First-principles data

BaC4O4 [I4/mcm]; r²SCAN+rVV10 (remark: with a line 89% as strong at 161 cm⁻¹); position of the strongest Raman peak between 120 and 400 cm⁻¹ 193 cm-1